DFT results

| Crystal | Symmetry | Functional | E_f [eV/atom] |
|---|---|---|---|
| Na2GaAs2 | C2/m, #12 | DFT (r2SCAN) | -0.47 |
| Ca2PtAg | P21/m | DFT (r2SCAN) | -0.68 |
| Cr2FeAl | F-43m, #216 | DFT (r2SCAN) | 0.02 |
| Tm3Cu4Si4 | Immm, #71 | DFT (r2SCAN) | -0.69 |
| Mn3Pt4Cu | Pmmm | DFT (r2SCAN) | -0.64 |
| YSc5P6 | C2/m, #12 | DFT (r2SCAN) | -1.71 |
| RbKMnF6 | F-43m, #216 | r2SCAN+U | -2.93 |
| SnIBr | P3m1, #156 | r2SCAN+rVV10 | -0.65 |